Computed values

Calculations on Ti4Ni5Zn (P4/mmm, tetragonal) with r2SCAN meta-GGA yield an enthalpy of formation of -0.34 eV/atom. With r2SCAN+rVV10, we obtain for Sn4SbTe5 (I4/m, tetragonal) an enthalpy of formation of -0.20 eV/atom. Calculations on Ba3In2O4S2 (I4/mmm) with r2SCAN meta-GGA yield an enthalpy of formation of -2.18 eV/atom. Calculations on VCoAs (P21/m, monoclinic) with r2SCAN meta-GGA yield an enthalpy of formation of -0.42 eV/atom.